With ωB97X-D3(BJ), we obtain for gaseous RhCl4⁻ (triplet, anion of: rhodium tetrachloride) a Rh-Cl distance (center to ligand) of 2.263 Å, a smallest Cl-Rh-Cl angle of 93 degrees and a largest Cl-Rh-Cl angle of 151 degrees.